Simulation summary

Calculations on a (0001) slab of TaSe$_{2}$ [R$\bar{3}$m] (top layer Se, then Ta) with r2SCAN+rVV10 yield an outward displacement of the outermost Se atoms relative to the slab centre of 0.00 Å.

With r²SCAN, we obtain for the (010) surface of SnNb5Se8 [C2/m] (ending in SnNb5Se8 over SnNb5Se8) an outward displacement of the outermost Sn atoms relative to the slab centre of -0.53 Å.

With r²SCAN, we obtain for the (102) surface of Gd2S3-type Y2O3 [Pnma] (ending in Y over O, O, Y and 2 O) an outward displacement of the outermost Y atoms relative to the slab centre of -0.33 Å.

Calculations on a (110) slab of Al$_{4}$Pt$_{13}$Y$_{6}$ [Im$\bar{3}$m] (top layer a half layer of Al, then Pt) with r²SCAN yield an outward displacement of the outermost Al atoms relative to the slab centre of -0.20 Å.

Calculations on a (100) slab of Mo$_{4}$Y$_{2}$O$_{15}$ [P2$_{1}$/c] (top layer a half layer of O, then O and MoO) with r²SCAN yield an outward displacement of the outermost O atoms relative to the slab centre of 0.25 Å.

With r²SCAN, we obtain for the (010) surface of BaInGa [C2/m] (ending in BaInGa over BaInGa) an outward displacement of the outermost Ba atoms relative to the slab centre of 0.18 Å, an outward displacement of the outermost In atoms relative to the slab centre of -0.03 Å and an outward displacement of the outermost Ga atoms relative to the slab centre of -0.09 Å.

With r²SCAN, we obtain for the (100) surface of NbCrP [Pnma] (ending in P over Cr) an outward displacement of the outermost P atoms relative to the slab centre of -0.02 Å.

Calculations on the (0001) surface of Ba2MgB6O12 [R-3] (ending in Ba over B3O6) with r²SCAN yield an outward displacement of the outermost Ba atoms relative to the slab centre of -0.46 Å.